Al4 Nb1 Ru5 (space group P4/mmm) was studied in r²SCAN, where its ρ equals 8.466 g/cm3, its mean nearest-neighbor separation equals 2.604 Å, its unit-cell edge length a equals 3.045 Å, its c equals 14.94 Å and its average nearest-neighbor distance at the 8-coordinate Nb site equals 2.654 Å. Within PBEsol, NaLiCa2I6 (space group R3) is found to have an average volume per atom of 36.1 Å3/atom. Within BLYP, Co1 Cu1 Ir1 Ti1 (space group Pmmm) is found to have an electronic density of states near the Fermi level (within about 0.2 eV) of 0.704 states/eV per atom, an average band velocity magnitude at E$_{F}$ of 2.577 10⁵ m/s, a DOS spin polarization near E$_{F}$ of -69.43 % and a maximum local spin moment of 0.701 Bohr magnetons. Within LDA, Cd2 Hg1 Mg3 Se6 (space group P3m1) is found to have a formation energy from the elements of -0.83 eV/atom. Within rSCAN, Al4 As3 In2 N3 (space group P3m1) (+4.5% shear strain between [0001] and [1-100]) is found to have an electronic density of states near the Fermi level (within about 0.4 eV) of 0.071 states/eV per atom. Within PBEsol, Al2 N1 P1 (space group R3m) (at 8 GPa) is found to have an average volume per atom of 14.0 Å3/atom. Within MACE-MPA-0 (machine-learned potential), Co2 Cu1 Ir2 Pt1 Si6 (space group Pm) (remark: doubtful: the cells may differ in a second way, such as a distortion that only some of them made, so their differences needn't come from the stated change) is found to have an average volume per atom of 14.4 Å3/atom. Within HSE06, Au2 K2 Te4 Zr1 (space group C222) (C222 order with 100% unlike pairs) is found to have a theoretical E$_{g}$ of 1.74 eV. Within HSE06, S3 Sb4 (space group R-3m) (+1% biaxial strain in the (0001) plane) is found to have a theoretical E$_{g}$ of 0.00 eV. Within rSCAN, Al1 Au2 Ga1 S1 Se3 (space group P1) (remark: doubtful: it includes the strain energy of another functional's geometry) is found to have a formation energy from the elements of -0.57 eV/atom. Ag1 Al1 Cu1 Pt1 (space group Pmmm) was studied in EAM (force field) (remark: doubtful: it relaxed to a cell whose proportions differ from the given one's by over 8%), where its Voigt–Reuss–Hill shear modulus equals 52.47 GPa, its isotropic Young's modulus in the Voigt–Reuss–Hill (VRH) scheme equals 140.2 GPa, its Poisson's ratio from the Hill-averaged bulk and shear moduli equals 0.336, its polycrystalline P-wave velocity equals 4.357 km s⁻¹, its transverse sound velocity v$_{t}$ of the polycrystalline aggregate equals 2.167 km s⁻¹ and its Debye temperature derived from elastic moduli equals 296.1 K. Cd2 Ga2 Sn3 (space group P-1) was studied in PET-OMAD-S (machine-learned potential), where its average volume per atom equals 23.7 Å3/atom. Within PBEsol, Ag1 Al1 Ga1 Pd5 (space group I4mm) is found to have a formation energy from the elements of -0.53 eV/atom. Within PBEsol, Al1 As1 Ga3 Sb3 (space group R3m) is found to have a formation energy from the elements of -0.15 eV/atom. Within r2SCAN+D4, BaP2O4H4 (space group Ccce) (+1% uniaxial strain along [001], other dimensions held) is found to have a hole conductivity effective mass (directional harmonic mean) of 1.530 m₀. Within HSE12s, La2AlGaO6 (space group R-3) is found to have a theoretical E$_{g}$ (direct) of 6.126 eV and a median optical excitation energy of 10.81 eV. rock-salt SnSb was studied in PBEsol+D3(BJ), where its electronic density of states near the Fermi level (within about 0.2 eV) equals 0.411 states/eV per atom and its average band velocity magnitude at E$_{F}$ equals 14.12 10⁵ m/s. Within PBEsol, In1 Pa1 Ru2 (space group Fm-3m) (+1.6% biaxial strain in the (001) plane) is found to have a theoretical E$_{g}$ of 0.00 eV. Within PBEsol, Hf5Zn4Al (space group P4/mmm) is found to have a formation energy from the elements of -0.22 eV/atom. Ge9 Sn1 (space group I-4) was studied in GFN1-xTB (tight binding), where its average volume per atom equals 24.9 Å3/atom. Within HSE06, ZrTiMoO6 (space group Cm) (on the lattice of HfZrMoO6) is found to have a maximum local spin moment of 1.739 Bohr magnetons. TiNb2AlC2 (space group P63/mmc) was studied in HISS, where its electronic density of states near the Fermi level (within about 0.4 eV) equals 0.228 states/eV per atom, its Voigt–Reuss–Hill shear modulus equals 157.4 GPa, its isotropic Young's modulus in the Voigt–Reuss–Hill (VRH) scheme equals 382.4 GPa, its stiffness matrix element C11 equals 436.2 GPa, its stiffness matrix element C12 equals 112.3 GPa and its stiffness matrix element C13 equals 133.7 GPa. Ir2 O8 Ti1 W1 (space group Cmm2) (-1% biaxial strain in the (100) plane) was studied in r²SCAN, where its largest O–ligand distance in the first coordination shell equals 2.049 Å and its strain component in the direction normal to (100) equals 0.474 %. Within MACE-MPA-0 (machine-learned potential), CoTi2O4 (space group Fd-3m) is found to have an average volume per atom of 11.1 Å3/atom.